* Pb₆S₂SeTe₃ (C2/m), biaxially strained by +1.5% in the (001) plane: r²SCAN optical absorption threshold at 10 per micron 1.633 eV, power reflection coefficient at 589 nm 56.11 %, extinction coefficient at 589 nm 2.021, optical constant n at 193 nm 0.877, extinction coefficient at 193 nm 1.322